Y4ScAg5 in P4/mmm, (110) surface, 5.0 Å film
functional: DFT-PBEsol
density of electronic states g(E) within roughly 0.2 eV on either side of the Fermi level: 1.155 states/eV per atom

IrBiS in No. 29, (100) surface, 12.3 Å slab
functional: DFT-PBEsol
surface energy σ: 1.10 J m-2

GeS2 in No. 137, Bi substitutional on S (Bi_S), 1-in-16 replacement
functional: rVV10
calculated HOMO-LUMO gap: 0.000 eV

Rh4Zn2SnSi in No. 123, neutral C interstitial (C_i), 32-atom cell, chemical potentials of the pure elements
functional: rev-vdW-DF2
remark: doubtful: it includes the strain energy of another functional's geometry
defect formation energy: 2.27 eV

V2O3 in No. 12, (100) surface, 14.9 Å slab
functional: hybrid DFT (HSE06)
remark: doubtful: it includes the strain energy of another functional's geometry
surface energy σ: 1.39 J m-2

Sc4TiSb5 in No. 139
functional: r²SCAN+D3(BJ)-ATM+SOC
remark: doubtful: it includes the strain energy of another functional's geometry
formation energy from the elements: -0.99 eV/atom

BeZnGe2As4 in No. 82
functional: PET-MAD-S 1.6 (machine-learned potential)
formation energy from the elements: -0.23 eV/atom

ZrTa7Co2Ni2 in No. 35
functional: EAM (force field)
isotropic aggregate VS: 1.947 km/s
θD^el: 259.5 K

BaTaIr in No. 129
functional: DFT-PBEsol
density of electronic states g(E) within roughly 0.4 eV on either side of the Fermi level: 0.895 states/eV per atom

Hf3ZrFe4Cu2 in No. 1
functional: PET-OMat-S (machine-learned potential)
volume: 15.4 Å³ per atom

Fe2Pd3Ni3 in No. 47, neutral Ni-on-Pd antisite (Ni_Pd) (next to 4 Fe, 6 Ni and 2 Pd), 32-atom cell, chemical potentials of the pure elements
functional: PET-OMat-S (machine-learned potential)
defect formation energy: 0.08 eV

In2Al2PAs3 in No. 115, Sn substitutional on P (Sn_P), 1-in-4 replacement
functional: DFT (r2SCAN)
lattice parameter along the a axis: 4.132 Å
unit-cell parameter c: 11.90 Å
average bond length at the dopant site (4 nearest neighbors): 2.742 Å
per-atom volume change ΔV/V0: 2.027 %